Computed values

monoclinic HfO2(001) surface after amination, with 3.8 bridging NH2 per nm² and 3.8 bridging OH per nm², band of the twist of NH2 bonded to two Hf (mixed with the wag of NH2 bonded to two Hf; 3 modes per cell) at the reacting site before the step N-H* + HfCl4 → N-HfCl3* + HCl, cell area 1.1 nm² by r²SCAN+rVV10 (remark: such values missed their lab check in r2SCAN+rVV10) → ω_harm (intensity-weighted mean) 688 1/cm
hydroxylated α-cristobalite SiO2(101) (single silanols, 4.9 OH/nm²), band of the torsion of OH bonded to Si (one mode per cell) at the reacting site after the step O-MoCl4* + SiH4 → O-MoHCl3* + SiH3Cl (earlier: MoCl5 binds at O-H and loses Cl as HCl), cell area 1.6 nm² by rev-vdW-DF2 (remark: such values missed their lab check in r2SCAN+rVV10; the product may have lower forms) → harmonic frequency 414 1/cm
bare (110)-oriented Mo, band of the Mo-C stretch of CH3 bonded to Mo and Si (mixed with the skeletal bend at Si bonded to three C and three Mo; one mode per cell) at the reacting site after the step SiHMe3 → SiMe3* + H*, cell area 1.1 nm² by DFT (PBEsol) (remark: such values missed their lab check in r2SCAN+rVV10; the product may have lower forms) → harmonic frequency 333 1/cm
(2×1)-reconstructed Ge(100) surface with each dimer capped by one SH and one H and all SH on the same side of the row, band of the Ge-S stretch of S bonded to Ge and Hf (mixed with the Hf-S stretch of S bonded to Ge and Hf; one mode per cell) at the reacting site after the step S-H* + HfCl4 → S-HfCl3* + HCl, cell area 1.3 nm² by r²SCAN+rVV10 (remark: the product may have lower forms) → harmonic frequency 374 1/cm, harmonic wavenumber ν̃ of the deuterated analogue (D instead of H) 370 1/cm